Calculated properties

1. KBa2SrRu2O9 [P63/mmc, #194]: r2SCAN largest atom-resolved magnetic moment 1.19 μB, Js 0.00 T, magnitude of the spin polarization at the Fermi level 0.00 %, E(lowest non-FM order) − E(FM) -17 meV per magnetic atom
2. Mg2Ni3Pt [R-3m]: r2SCAN (remark: the magnetic order is undecided) largest atom-resolved magnetic moment 0.46 μB, Js 0.15 T, magnitude of the spin polarization at the Fermi level 49 %, E(lowest non-FM order) − E(FM) 2 meV per magnetic atom
3. LuCo4B4 [P42/nmc]: r2SCAN largest atom-resolved magnetic moment 0.61 μB, Js 0.00 T, magnitude of the spin polarization at the Fermi level 0.00 %, E(lowest non-FM order) − E(FM) -5 meV per magnetic atom
4. V2Mn7Rh2Ir8 [Immm, #71]: r2SCAN largest atom-resolved magnetic moment 3.50 μB, Js 0.00 T, magnitude of the spin polarization at the Fermi level 0.00 %, E(lowest non-FM order) − E(FM) -209 meV per magnetic atom